First-principles data

formula, system, theory, remark, "Δσ_ideal/σ_ideal,bulk with the bulk reference loaded the same way in its primitive cell [%]"
Σ9 (114)[1-10] STGB in fcc Cu, "uniaxial tension normal to the boundary at 0 K, in-plane lattice fixed, 54-site bicrystal, narrowest width 2.5 Å, boundary spacing 12 Å", r²SCAN, not checked against measurements; a lower structure of the boundary may exist; the cell's two boundaries interact; the boundary rearranged before its highest stress, -34.9